{"compound": "C1 S2 Sc4 Se1", "space_group": "No. 74", "system": "Imma order with 46% unlike pairs", "method": "PET-OMAD-S (machine-learned potential)", "formation energy from the elements [eV/atom]": -1.64}